Computed values

[r²SCAN] Sc4Ru3Si (P4/mmm, #123): interband imaginary permittivity ε″ at 3 eV = 15, interband imaginary permittivity ε″ at 5 eV = 11